First-principles data

We ran SCAN+rVV10 on the (010) surface of Ag₂TlAsS₄ in #23 (10.2-Å-thick slab) and found that its calculated electronic band gap is 1.20 eV.